Simulation summary

formula & symmetry & system & theory & remark & axial ¹⁸⁷Re hyperfine coupling b (A∥ = a + 2b) [MHz] \\
\hline
zinc-blende Si0.5Ge0.5 & - & Re_Si, an ordered alloy, charge 0, spin 1/2, about D2d symmetry, nucleus: Re with 4 Ge at 2.42 to 2.43 Å, part of the defect and with the most spin & HSE06 & transition-metal guests' couplings missed their lab check; the orbital term is left out, and may be large & -167 \\
rutile TiO2 & P42/mnm, tetragonal & Re_Ti, charge 0, spin 3/2, about D2h symmetry, nucleus: Re with 6 O at 2.00 Å, part of the defect and with the most spin & r²SCAN on HSE06 geometries & transition-metal guests' couplings missed their lab check; the orbital term is left out, and may be large & -1.75 \\